Computed values

Si2GeO6 (C222), -3% biaxial strain in the (100) plane | GGA-PBEsol (remark: doubtful) | shortest Ge–neighbor distance in the first coordination shell: 1.741 Å | maximum first-shell bond length around germanium: 1.741 Å